Simulation summary

| Formula | Space group | System | Method | Remark | Energy of formation [eV per atom] |
|---|---|---|---|---|---|
| MgSnP | P4/nmm | - | SevenNet-0 (machine-learned potential) | - | -0.32 |
| Nb$_{2}$AgF$_{12}$ | P-1 | 2D sheet, 1L nanosheet | rVV10 | - | -2.78 |
| YNi$_{4}$Ga$_{2}$Al | R-3m | - | hybrid DFT (HSE06) | doubtful: it includes the strain energy of another functional's geometry | -0.55 |
| Cr3Si-type Ta$_{3}$Pt | - | - | DFT (PBEsol) | - | -0.42 |
| VZrCN | R-3m | - | DFT (r2SCAN) | - | -1.11 |
| La$_{8}$P$_{4}$Se$_{3}$ | C2/m | - | hybrid DFT (HSE06) | - | -1.89 |
| Y$_{5}$NiAu$_{4}$ | P4/mmm | - | r2SCAN+rVV10 | - | -0.79 |
| MnFeAu4Pd3 | Cm | - | r2SCAN+rVV10 | - | -0.20 |
| LaNiSiN | P4/nmm | - | hybrid DFT (HSE06) | doubtful: it includes the strain energy of another functional's geometry | -1.12 |
| Cd$_{5}$Zn$_{2}$Se$_{7}$ | R3m | - | DFT (r2SCAN) | - | -0.76 |
| Ge$_{2}$Bi$_{2}$Se$_{5}$ | P-3m1 | 2D sheet, 1L nanosheet | rSCAN | doubtful: it includes the strain energy of another functional's geometry | -0.29 |
| La$_{2}$GaAl$_{4}$Si | Amm2 | - | PET-MAD-S 1.6 (machine-learned potential) | - | -0.53 |
| ULa$_{2}$O$_{6}$ | P-3m1 | - | SevenNet-0 (machine-learned potential) | - | -3.40 |
| Cu$_{2}$VS$_{4}$ | P-42m | 2D sheet, 1L nanosheet | DFT (r2SCAN) | doubtful: it includes the strain energy of another functional's geometry | -0.60 |
| Ir2In5 | C2/c | - | PET-OMAD-S (machine-learned potential) | - | -0.15 |
| CsKScInO$_{4}$ | P-1 | - | TPSS | doubtful: it includes the strain energy of another functional's geometry | -2.08 |
| BaMgRu$_{2}$O$_{8}$ | I-4 | - | MACE-MPA-0 (machine-learned potential) | - | -1.53 |
| beta-bismuth niobate | - | - | r2SCAN+rVV10 | - | -2.35 |
| BeCd$_{2}$Te$_{3}$ | Cmc2$_{1}$ | - | hybrid DFT (HSE06) | - | -0.54 |
| PtNb$_{2}$S$_{6}$ | C2/m | 2D sheet, 1L nanosheet | r2SCAN+D3(BJ) | - | -0.96 |
| Mg$_{2}$Ir$_{2}$Si | P4/mbm | - | rev-vdW-DF2 | doubtful: it includes the strain energy of another functional's geometry | -0.48 |
| Fe2GeO5 | Cmcm | - | DFT (PBEsol) | - | -1.33 |
| kermesite (antimony oxysulfide) | - | 2D sheet, 1L nanosheet | DFT (r2SCAN) | doubtful: it includes the strain energy of another functional's geometry | -0.67 |
| SnSi | Cm | - | AM05 | doubtful: it includes the strain energy of another functional's geometry | 0.14 |